Compound; Space group; Method; Remark; Formation energy [eV per atom]
Co7 Ta2; C2/m; r²SCAN+rVV10; doubtful: it includes the strain energy of another functional's geometry; -0.11
In2 Sn1; Fm-3m; r2SCAN meta-GGA; -; 0.05
CrPb2; P6222; r2SCAN meta-GGA; -; 0.32
Cr1 Rh2; I4/mmm; HSE06 hybrid DFT; -; 0.28